DFT results

crystal  space group  expt.  theory  result
BaBi2Ta2O9  I4/mmm  -  DFT (r2SCAN)  hydrostatic bulk modulus 126 GPa
MgNiSiO4  Pnma  -  r2SCAN+U  distance to the next valence band of its spin 0.00 eV
ordered ScTe0.5Se0.5  P-6m2  -  DFT (r2SCAN)  reflectance (450 nm) 21 %; reflectance (550 nm) 21 %; reflectance (633 nm) 34 %; reflectance (650 nm) 37 %
KLi2SnF8  P-1  -  DFT (r2SCAN)  hole mass (at 14° from a) 12 m_e; hole mass (at 23° from b) 50 m_e
Cs3BAs2  C2/c  Cs3BAs2 (monoclinic): density = 3.929 g/cm³ (single crystal, X-ray density)  r2SCAN+rVV10  shear modulus 7.1 GPa; Young's modulus 18.5 GPa; Poisson ratio 0.31; density 4.04 g/cm³; hydrostatic bulk modulus 16.3 GPa; universal anisotropy index 0.42
BaSr2Zn6  P6/mmm  -  DFT (r2SCAN)  formation energy -0.23 eV/atom
BaSmAgS3  Cmcm  -  r2SCAN+rVV10 shifted to the HSE06 gap  refractive index at long wavelengths 2.44; electronic permittivity 5.95; refractive index at 589 nm 2.58; birefringence at long wavelengths 0.066; birefringence at 589 nm 0.082; onset of direct absorption at 1 per μm 2.89 eV
Ta3Mn2Rh  P4/mmm  -  DFT (r2SCAN)  mean Bader basin volume (Ta) 14.4 Å³; mean Bader basin volume (Mn) 13.5 Å³; mean Bader basin volume (Rh) 18.2 Å³
BaPdCuIn  R3m  -  DFT (r2SCAN)  volume 25.8 Å³/atom
Mg4In3  Immm  -  DFT (r2SCAN)  nearest neighbours (Mg–In) 3.10 Å; nearest neighbours (Mg–Mg) 3.15 Å
Tl2VBr5  Cmcm  -  r2SCAN+U+rVV10 shifted to the HSE06 gap  refractive index at long wavelengths 2.13; electronic permittivity 4.53; refractive index at 589 nm 2.30; birefringence at long wavelengths 0.016; birefringence at 589 nm 0.077; onset of direct absorption at 1 per μm 2.29 eV
Ti5TaC5  C2/m  -  DFT (r2SCAN)  elastic constant (C11) 479 GPa; elastic constant (C12) 107 GPa; elastic constant (C13) 124 GPa; elastic constant (C22) 518 GPa; elastic constant (C23) 106 GPa; elastic constant (C33) 485 GPa